Calculated properties

gaseous Si(NMe2)2(OEt) (name: bis(dimethylamido)(ethoxo)silicon) was studied in binary-encounter-Bethe (BEB) theory on G0W0 levels//ωB97X-D3(BJ) (remark: not checked against measurements), where its total electron-impact ionization cross section at 50 eV equals 26.9 Å², its total electron-impact ionization cross section at 70 eV equals 28.4 Å², its total electron-impact ionization cross section at 100 eV equals 27.6 Å², its total electron-impact ionization cross section at 200 eV equals 21.8 Å², its total electron-impact ionization cross section at 500 eV equals 12.8 Å² and its total electron-impact ionization cross section at 1000 eV equals 7.73 Å².
gaseous MoO(acac)2 (name: bis(acetylacetonato)oxomolybdenum) was studied in binary-encounter-Bethe (BEB) theory on G0W0 levels//ωB97X-D3(BJ) (remark: not checked against measurements), where its total electron-impact ionization cross section at 50 eV equals 36.8 Å², its total electron-impact ionization cross section at 70 eV equals 39.5 Å², its total electron-impact ionization cross section at 100 eV equals 39.0 Å², its total electron-impact ionization cross section at 200 eV equals 31.7 Å², its total electron-impact ionization cross section at 500 eV equals 19.0 Å² and its total electron-impact ionization cross section at 1000 eV equals 11.6 Å².
gaseous SiH2(SMe2) (name: (dimethyl sulfide)dihydridosilicon) was studied in binary-encounter-Bethe (BEB) theory on G0W0 levels//ωB97X-D3(BJ) (remark: not checked against measurements), where its total electron-impact ionization cross section at 50 eV equals 15.1 Å², its total electron-impact ionization cross section at 70 eV equals 15.2 Å², its total electron-impact ionization cross section at 100 eV equals 14.2 Å², its total electron-impact ionization cross section at 200 eV equals 10.6 Å², its total electron-impact ionization cross section at 500 eV equals 5.95 Å² and its total electron-impact ionization cross section at 1000 eV equals 3.54 Å².
gaseous GaH(NH3) (name: amminehydridogallium) was studied in binary-encounter-Bethe (BEB) theory on G0W0 levels//ωB97X-D3(BJ) (remark: not checked against measurements), where its total electron-impact ionization cross section at 50 eV equals 7.86 Å², its total electron-impact ionization cross section at 70 eV equals 7.99 Å², its total electron-impact ionization cross section at 100 eV equals 7.60 Å², its total electron-impact ionization cross section at 200 eV equals 6.03 Å², its total electron-impact ionization cross section at 500 eV equals 3.71 Å² and its total electron-impact ionization cross section at 1000 eV equals 2.34 Å².
Within binary-encounter-Bethe (BEB) theory on G0W0 levels//ωB97X-D3(BJ), gaseous Ru(iPrCp) (name: (isopropylcyclopentadienyl)ruthenium) (remark: not checked against measurements) is found to have a total electron-impact ionization cross section at 50 eV of 29.8 Å², a total electron-impact ionization cross section at 70 eV of 30.8 Å², a total electron-impact ionization cross section at 100 eV of 29.5 Å², a total electron-impact ionization cross section at 200 eV of 23.1 Å², a total electron-impact ionization cross section at 500 eV of 13.4 Å² and a total electron-impact ionization cross section at 1000 eV of 8.10 Å².
gaseous Rh(acac)(C4H6) (name: (acetylacetonato)(butadiene)rhodium) was studied in binary-encounter-Bethe (BEB) theory on G0W0 levels//ωB97X-D3(BJ) (remark: not checked against measurements), where its total electron-impact ionization cross section at 50 eV equals 32.5 Å², its total electron-impact ionization cross section at 70 eV equals 34.4 Å², its total electron-impact ionization cross section at 100 eV equals 33.7 Å², its total electron-impact ionization cross section at 200 eV equals 27.1 Å², its total electron-impact ionization cross section at 500 eV equals 16.1 Å² and its total electron-impact ionization cross section at 1000 eV equals 9.81 Å².
Within binary-encounter-Bethe (BEB) theory on G0W0 levels//ωB97X-D3(BJ), gaseous Nb(SH)2 (name: bis(sulfanyl)niobium) (remark: not checked against measurements) is found to have a total electron-impact ionization cross section at 50 eV of 14.9 Å², a total electron-impact ionization cross section at 70 eV of 14.9 Å², a total electron-impact ionization cross section at 100 eV of 13.9 Å², a total electron-impact ionization cross section at 200 eV of 10.4 Å², a total electron-impact ionization cross section at 500 eV of 5.84 Å² and a total electron-impact ionization cross section at 1000 eV of 3.48 Å².
gaseous NbI4 (name: niobium tetraiodide) was studied in binary-encounter-Bethe (BEB) theory on G0W0 levels//ωB97X-D3(BJ) (remark: not checked against measurements), where its total electron-impact ionization cross section at 50 eV equals 27.4 Å², its total electron-impact ionization cross section at 70 eV equals 26.9 Å², its total electron-impact ionization cross section at 100 eV equals 24.5 Å², its total electron-impact ionization cross section at 200 eV equals 17.8 Å², its total electron-impact ionization cross section at 500 eV equals 9.77 Å² and its total electron-impact ionization cross section at 1000 eV equals 5.76 Å².